formula	symmetry	system	theory	remark	highest zone-center phonon frequency [cm⁻¹]
ScNi5	F-43m	+1.6% biaxial strain in the (111) plane, other dimensions held	HSE	without LO-TO splitting	374
Y2LuAuZn2	P-3m1, trigonal	-	GGA-PBEsol	without LO-TO splitting	173